When Pd3Sb2S2 in I213 is calculated with HISS, the D(E) averaged from about 0.4 eV below to about 0.4 eV above EF is 0.198 states/eV per atom.
We ran BLYP on a substitutional P impurity at the N site in Sc8C4N in R-3m (1-in-4 replacement) (remark: doubtful: the average over energy may be far from the value at the Fermi level itself, and can even change the other way) and found that its D(E) averaged from about 0.4 eV below to about 0.4 eV above EF is 0.591 states/eV per atom.
We ran LDA on TaMo2Si4 in Amm2 and found that its D(E) averaged from about 0.4 eV below to about 0.4 eV above EF is 0.293 states/eV per atom.
We ran PBEsol on Mg4Ag3In in P4/mmm and found that its D(E) averaged from about 0.4 eV below to about 0.4 eV above EF is 0.272 states/eV per atom.